We ran PBEsol on yttrium scandium indium nitride (Y2Sc3InN6) in Cm (remark: doubtful: it includes the strain energy of another functional's geometry) and found that its mixing energy relative to Sc5InN6 and Y5InN6 in the C2/m structure is 40.48 meV/atom.